DFT results

Boltzmann transport at a constant relaxation time (r2SCAN's bands fitted to HSE06's, with spin-orbit coupling) gives CsH in Cmcm (temperature: 600, bands: hse06, doping: 20) a CRTA Seebeck coefficient α at an n-type carrier density of 10²⁰ cm⁻³ and 600 K of -207 μV/K, a conductivity effective mass at an electron concentration of 10²⁰ cm⁻³ and 600 K of 0.46 m₀, an n-type Fermi surface complexity factor Nv*K* at 10²⁰ cm⁻³ and 600 K of 3.7, a maximum n-type power factor at 600 K (τ = 10 fs) of 29.9 μW/(cm K²), a maximum n-type power factor along the best axis at 600 K (τ = 10 fs) of 33.4 μW/(cm K²) and a thermoelectric power factor (PF) anisotropy ratio, best/worst axis, with electron doping optimized for the best axis (T = 600 K) of 1.3. a constant relaxation time in r2SCAN with spin-orbit coupling predicts that RbPbSb in Imm2, No. 44 (temperature: 600, doping: 20) has a CRTA Seebeck coefficient α at an n-type carrier density of 10²⁰ cm⁻³ and 600 K of -297 μV/K and a Seebeck coefficient at 600 K and a hole concentration of 10²⁰ cm⁻³ in the constant relaxation time approximation of 205 μV/K.